When the gas-phase dissociative ionization e⁻ + CoCp(NCMe) → Co(NCMe) + Cp⁺ + 2 e⁻ (NCMe: acetonitrile) is calculated with B2GP-PLYP-D3(BJ)//ωB97X-D3(BJ) (remark: not checked against measurements; a ground state's spin is unsure; spin-contaminated), the thermochemical threshold at 0 K is 11.48 eV. When the gas-phase dissociative ionization e⁻ + Sc(iPr)Cl2 → Sc(iPr)Cl + Cl⁺ + 2 e⁻ is calculated with PBE0-D3(BJ)//ωB97X-D3(BJ) (remark: not checked against measurements), the thermochemical threshold at 0 K is 18.27 eV. When the gas-phase dissociative electron attachment e⁻ + MnEt(CO)5 → MnEt(CO)4⁻ (rearranged) + CO is calculated with r²SCAN-D4//ωB97X-D3(BJ) (remark: not checked against measurements), the thermochemical threshold at 0 K is -0.60 eV. We ran r²SCAN-D4//ωB97X-D3(BJ) on dissociative electron attachment to gas-phase Y(OAc)₃ producing Y(OAc)₂⁻ and OAc (remark: not checked against measurements) and found that its thermochemical threshold at 0 K is 5.44 eV.